Calculated properties

compound; system; method; remark; result
gas-phase oxidative-addition pathway from PtCl2(CO) + H2 to PtH2Cl2(CO); -; ωB97X-D3(BJ); -; "TS entropy at 298 K and 1 bar relative to separated reactants (singlet pathway, step 2 of 2) -108.6 J/(mol K); zero-point correction to the barrier measured from the separated reactants for step 2 of 2 on the singlet pathway 10.9 kJ/mol"
the gas-phase abstraction RhCl3 + CH3 → RhCl2 + CH3Cl; -; ωB97X-D3(BJ); a ground state's spin is unsure; "transition-state entropy at 298 K and 1 bar (relative to the separated reactants, doublet path, step 1 of 2) -148.4 J/(mol K); zero-point contribution to the transition-state enthalpy (relative to the separated reactants, doublet path, step 1 of 2) 18.3 kJ/mol"
the gas-phase oxidative addition Ir(MeCp) + CH4 → IrH(MeCp)(CH3); -; ωB97X-D3(BJ); -; "transition-state entropy at 298 K and 1 bar (relative to the separated reactants, triplet path, step 2 of 2) -131.4 J/(mol K); zero-point contribution to the transition-state enthalpy (relative to the separated reactants, triplet path, step 2 of 2) -3.8 kJ/mol"
the gas-phase ligand exchange ScCl3 + SiH2Cl2 → ScHCl2 + SiHCl3; -; ωB97X-D3(BJ); -; "TS entropy at 298 K and 1 bar relative to separated reactants (singlet pathway, step 1 of 2) -174.0 J/(mol K); zero-point correction to the barrier measured from the separated reactants for step 1 of 2 on the singlet pathway 4.4 kJ/mol"
vapor-phase conversion of GaF3 and BH3 into GaHF2 and BH2F by exchange of ligands; -; ωB97X-D3(BJ); -; "TS entropy at 298 K and 1 bar relative to separated reactants (singlet pathway, step 2 of 2) -134.5 J/(mol K); zero-point correction to the barrier measured from the separated reactants for step 2 of 2 on the singlet pathway 8.5 kJ/mol"
gas-phase protolysis Mo(CH2CHCH2)Cp(CO)2 + HCl → MoCpCl(CO)2 + CH3CHCH2; -; ωB97X-D3(BJ); -; "TS entropy at 298 K and 1 bar relative to separated reactants (singlet pathway, step 2 of 2) -142.7 J/(mol K); zero-point correction to the barrier measured from the separated reactants for step 2 of 2 on the singlet pathway 10.2 kJ/mol"
the gas-phase ligand exchange Ru(EtCp)2 + Al(CH3)3 → Ru(EtCp)(CH3) + Al(EtCp)(CH3)2; -; ωB97X-D3(BJ); -; "TS entropy at 298 K and 1 bar relative to separated reactants (singlet pathway, step 1 of 2) -192.1 J/(mol K); zero-point correction to the barrier measured from the separated reactants for step 1 of 2 on the singlet pathway 2.4 kJ/mol"
formation of NiH(acac) and AlH2(acac) from Ni(acac)2 and AlH3 by gas-phase ligand exchange; acac: acetylacetonate; ωB97X-D3(BJ); a ground state's spin is unsure; "transition-state entropy at 298 K and 1 bar (relative to the separated reactants, triplet path, step 2 of 2) -173.1 J/(mol K); zero-point contribution to the transition-state enthalpy (relative to the separated reactants, triplet path, step 2 of 2) 15.3 kJ/mol"
homogeneous gas reaction MoO2F2 + HCHO → Mo(HCOO)(OH)F2 (addition route); -; ωB97X-D3(BJ); -; "transition-state entropy at 298 K and 1 bar (relative to the separated reactants, triplet path, step 2 of 2) -140.9 J/(mol K); zero-point contribution to the transition-state enthalpy (relative to the separated reactants, triplet path, step 2 of 2) -7.6 kJ/mol"
gas-phase ligand exchange Mo(CH2CHCH2)Cp(CO)2 + BH3 → MoHCp(CO)2 + BH2CH2CHCH2; -; ωB97X-D3(BJ); -; "TS entropy at 298 K and 1 bar relative to separated reactants (singlet pathway, step 1 of 2) -156.0 J/(mol K); zero-point correction to the barrier measured from the separated reactants for step 1 of 2 on the singlet pathway 12.4 kJ/mol"
gas-phase reaction HfCp2Cl2 + SiH(OSiH3)3 → HfHCp2Cl + SiCl(OSiH3)3; "second reactant: a molecular model of a hydride; surface modeled: silica"; ωB97X-D3(BJ); -; "transition-state entropy at 298 K and 1 bar (relative to the separated reactants, singlet path) -208.0 J/(mol K); zero-point contribution to the transition-state enthalpy (relative to the separated reactants, singlet path) 2.3 kJ/mol"
the gas-phase ligand exchange Ni(CH2CHCH2)Cp + Al(CH3)3 → Ni(CH2CHCH2)(CH3) + Al(CH3)2Cp; -; ωB97X-D3(BJ); -; "TS entropy at 298 K and 1 bar relative to separated reactants (singlet pathway, step 1 of 2) -196.9 J/(mol K); zero-point correction to the barrier measured from the separated reactants for step 1 of 2 on the singlet pathway 5.9 kJ/mol"
the gas-phase ligand exchange MoF6 + Al(CH3)2Cl → MoClF5 + Al(CH3)2F; -; ωB97X-D3(BJ); -; "TS entropy at 298 K and 1 bar relative to separated reactants (singlet pathway, step 2 of 2) -164.4 J/(mol K); zero-point correction to the barrier measured from the separated reactants for step 2 of 2 on the singlet pathway 3.9 kJ/mol"
the gas-phase reaction HN(CH3)2 + Si(OCH3)(OSiH3)3 → CH3OH + Si(OSiH3)3(N(CH3)2); "second reactant: a molecular model of a methoxy group; surface modeled: silica"; ωB97X-D3(BJ); -; "TS entropy at 298 K and 1 bar relative to separated reactants (singlet pathway, step 1 of 2) -242.1 J/(mol K); zero-point correction to the barrier measured from the separated reactants for step 1 of 2 on the singlet pathway 13.6 kJ/mol"
vapor-phase conversion of WF6 and BH3 into WHF5 and BH2F by exchange of ligands; -; ωB97X-D3(BJ); -; "TS entropy at 298 K and 1 bar relative to separated reactants (singlet pathway, step 1 of 2) -121.3 J/(mol K); zero-point correction to the barrier measured from the separated reactants for step 1 of 2 on the singlet pathway 11.1 kJ/mol"
insertion channel of the gas-phase GeH2 + GeH4 reaction leading to GeH3GeH3; -; ωB97X-D3(BJ); -; "transition-state entropy at 298 K and 1 bar (relative to the separated reactants, singlet path) -138.8 J/(mol K); zero-point contribution to the transition-state enthalpy (relative to the separated reactants, singlet path) 8.3 kJ/mol"